First-principles data

1. BiNi₂LaSb(100) in #129, 9.1 Å film: GGA-PBEsol γ_surf 0.85 J m-2
2. VMgN₂(112̄0) in #166, 5.8 Å film: r²SCAN γ_surf 2.06 J m-2
3. AgYS₂(001) in #113, 4.1 Å film: HISS (remark: doubtful: it includes the strain energy of another functional's geometry) γ_surf 0.41 J m-2
4. HfNi₂Ge₂(100) in #139, 3.8 Å film: r²SCAN+rVV10 γ_surf 1.93 J m-2